Calculated properties

DFT (r2SCAN) gives Fe substituting for Cu (9-fold site) in Sc3Cu4Sn2 in P31m (1 in 12) a substitution energy E_sub of 1.13 eV.

OFR2 predicts that SrAuSn2 in Cmcm (remark: doubtful) has a DOS near E_F (about ±0.2 eV) of 0.311 states/eV per atom.

MS-B86bl predicts that a (0001)-oriented surface of Sc4Pd2Al in R-3m (film thickness 22.0 Å) (remark: doubtful: the cell isn't fully relaxed) has an electron work function of 2.57 eV.

DFT (PBEsol) gives a (11-20)-oriented surface of Mn2Fe4Ni in R-3m (film thickness 4.8 Å) (remark: doubtful) a γ_surf of 3.15 J m-2.